rocksalt sodium bromide, on the r2SCAN+rVV10 structure by B3LYP → computed band gap 5.84 eV [experiment: band gap = 7.7 eV (single crystal)]
Nb4O15Sr5 (P-3c1, No. 165) by revPBE+D3 (remark: of the electrons alone, at long wavelengths) → refractive index 2.20, birefringence 0.152
hexagonal gallium(II) sulfide by optB86b-vdW → formation energy -0.68 eV/atom [experiment: formation enthalpy = -194.1 kJ/mol, or -1.006 eV/atom (298 K)]
sellaite (magnesium fluoride) by r²SCAN → formation energy -3.86 eV/atom [experiment: formation enthalpy = -1124 kJ/mol (rutile)]